First-principles data

crystal; symmetry; method; shear modulus [GPa]; Young's modulus [GPa]
ZnBeSe2; Pmc21; r2SCAN+rVV10; 40; 101
Ca2Al2SiO7; P212121; r2SCAN; 55; 142
Eu2Pt2O7; Fd-3m; r2SCAN; 89; 232
NdMnTi2O6; P42/nmc; r2SCAN; 95; 247
CuCoO2; P63/mmc; r2SCAN+U; 74; 198
TiV5W3Ag; P4/nmm; PBEsol; 48; 133
Mg3CdO4; Pmmm; r2SCAN; 98; 244
PbMgTeO6; P42nm; r2SCAN; 78; 200
RuGaAl; I4mm; r2SCAN; 127; 310
CsAsSe2; C2/c; r2SCAN; 4; 10
Co2CuTe; P-3m1; r2SCAN; 20; 51
Ag9Au17Te; Imm2; r2SCAN; 25; 70